Simulation summary

With r2SCAN+rVV10, we obtain for one Xe atom in amorphous carbon-doped silicon oxide (SiCOH) with a methyl/Si molar ratio of one third (represented by Si30C10O55H30) (most stable site in a single supercell, center 2.55 Å from the nearest unperturbed host atom, shortest guest–host distance d(Xe–H) = 3.04 Å) (remark: not checked against measurements; the glass is a bond-switching model) a solution energy (from the free gas, negative if bound) of -0.23 eV and a zero-point correction to the solution energy of 0.01 eV.
With ωB97M-V/C-PCM//B3LYP-D4, we obtain for Si–Si bond cleavage by water in the presence of aqueous F⁻ in the Si model cluster Si(OH)3-SiH3 (associative pathway, 3 additional explicit waters, etchant concentration 1 mol/L) (remark: this method missed its lab check) a Gibbs energy barrier at 25 °C (largest rise from the reactants or any minimum reached first) of 60.8 kJ/mol and a log10 of the Eyring rate per bond in s⁻¹ (25 °C, 1 mol/L of etchant) of 2.1.
With scalar-relativistic r2SCAN, we obtain for the Mn–Nb pair (neutral atoms, isolated) (energetically lowest electronic state obtained) a highest occupied orbital energy (0.6 Å apart) of -2.94 eV, a highest occupied orbital energy (0.7 Å apart) of -3.73 eV, a highest occupied orbital energy (0.8 Å apart) of -3.89 eV, a highest occupied orbital energy (0.9 Å apart) of -3.84 eV, a highest occupied orbital energy (1 Å apart) of -3.77 eV and a highest occupied orbital energy (1.1 Å apart) of -3.76 eV.
With DD-r2SCAN, we obtain for Hf-site B in baddeleyite-type HfO2 (global-minimum configuration found for each charge state) (remark: not checked against measurements) a relaxation volume (charge -1, Fermi level at the valence band top) of 3.8 Å³, a relaxation volume (charge -1, Fermi level at the conduction band bottom) of 2.5 Å³, a slope of the formation energy with tensile biaxial strain in the (001) plane (charge -1, Fermi level at the valence band top) of -7 meV/% and a slope of the formation energy with tensile strain under uniaxial stress along [100] (charge -1, Fermi level at the valence band top) of -103 meV/%.
With r2SCAN+rVV10, we obtain for one Sb atom on free-standing pristine monolayer 1T-HfSe2 (where it lands, in a periodic sheet of 48 atoms) a highest filled level relative to the vacuum (on the atom's side) of -5.20 eV and a lowest empty level relative to the vacuum (on the atom's side) of -4.75 eV.
Calculations on the second transition state in the aqueous cleavage of the Si-O bond of SiH2(OSiH3)-OSiH3 (a cluster model of hydrogen silsesquioxane) by OH⁻ (3 further explicit waters, etchant at 1 mol/L, associative path; at this point: Si-O breaks) with B3LYP-D4/C-PCM yield a Si-O distance (bond to the leaving group) of 2.445 Å and a magnitude of the imaginary frequency of 82 cm-1.
With r2SCAN+rVV10, we obtain for the etch step (*Si)2SiCl2 → the surface without it + SiCl2(g) (SiCl2 leaving; once the site has reacted with 1 Cl2) on Si(100) 2×1 with both atoms of every dimer bearing one Cl (1.18 nm² slab cell) (remark: not checked against measurements; includes the strain of a crowded layer) a reaction energy (to the adsorbed products, before desorption) of 1.30 eV.
With ωB97M-V//ωB97X-D3(BJ), we obtain for the gas-phase dissociative ionization e⁻ + Mo(EtCp)(CO) → Mo(EtCp) + CO⁺ + 2 e⁻ (remark: not checked against measurements) a thermochemical threshold energy at 0 K of 16.38 eV.